Computed values

Q: What does vdW-DF3-opt2 give for Zn3Al3Sb2AsSe3 in Cm?
A: The alloy formation enthalpy from the R3m parent compounds ZnAlAsSe and ZnAlSbSe is 0.923 meV per atom.